Computed values

[HSE] GaAs, gallium vacancy, charge 0, spin 3/2, about C3v symmetry, nucleus: Ga with 4 As at 2.45 to 2.47 Å, 4.63 Å from the atom with the most spin, mean of 6 alike (remark: the isotropic part lacks core polarization): principal ⁶⁹Ga hyperfine value (smallest in size) = -5.05 MHz, principal ⁶⁹Ga hyperfine value (middle in size) = -12.5 MHz, principal ⁶⁹Ga hyperfine value (largest in size) = -13.5 MHz